First-principles data

Compound; Symmetry; System; Theory; Computed energy band gap [eV]; expt.
AgInSTe; Cc; (010) surface, 13.0 Å film; MS1; 1.21; -
InSb2S4F; C2/m; -; HSE06+D3(BJ); 1.90; -
IrZn8 (100) surface; I4/mmm; 12.2 Å thick layer; DFT-PBEsol; 0.00; -
Ir3Co4 (11-20) surface; R-3m; 3.9 Å thick layer; PBEsol+DMFT; 0.00; -
Pb4SSe2Te; R3m; (11-20) surface, 10.8 Å film; DFT-PBEsol; 0.58; -
Li3Ba2NbN4; C2/c; (001) surface, 19.1 Å film; optB88-vdW; 1.59; -
SrScAgSSe2; Cmcm; (110) surface, 11.5 Å film; HISS; 2.69; -
lithium azide (LiN3); -; (010)-oriented surface, 11.5 Å thick layer; TASK; 5.12; -
PbAt2; P6_3mc; free-standing 2D crystal, 4 monolayers; HISS+SOC; 0.94; -
KHfO3 (110) surface; C2/c; 7.7 Å thick layer; HSE12s; 4.63; -
WSi2C3; Imm2; -; optB88-vdW; 0.00; -
Zr2WGe2 (100) surface; P4/mbm; 10.2 Å thick layer; r2SCAN+SOC; 0.00; -
CsRb2CdF5; Immm; -; hybrid DFT (HSE06); 6.30; -
Ti4RuCoCu2 (110) surface; P4mm; 6.5 Å thick layer; DFT-PBEsol; 0.00; -
molybdenum hemicarbide (010) surface; Pnnm; 10.4 Å thick layer; hybrid DFT (HSE06); 0.00; bulk Mo2C (phase not stated): band gap 0 eV (a metal, no gap)
Mo3CAs; Cmcm; -; DFT (r2SCAN); 0.00; -
Nb3Rh (110) surface; Fm-3m; 4.5 Å thick layer; hybrid DFT (HSE06); 0.00; bulk Nb3Rh (A15, Pm-3n): band gap 0 eV (a metal, no gap)
Nb2MnPd (110) surface; P4/mmm; 4.1 Å thick layer; HSE03; 0.00; -
Rh2Pt (100) surface; Pnma; 5.4 Å thick layer; r2SCAN+SOC; 0.00; -
lithium metathioborate; I-42d; -; RS-DDH; 3.73; -
PbClBr (110) surface; Pnma; 7.8 Å thick layer; hybrid DFT (HSE06); 4.26; -
LaAgO (100) surface; P4/nmm; 10.0 Å thick layer; DFT-PBEsol; 0.00; -
Pt7ZnSi2 (100) surface; I4/mmm; 7.9 Å thick layer; DFT-PBEsol; 0.00; -
Nb2V2C3 (001) surface; C2/m; 5.0 Å thick layer; DFT-PBEsol; 0.00; -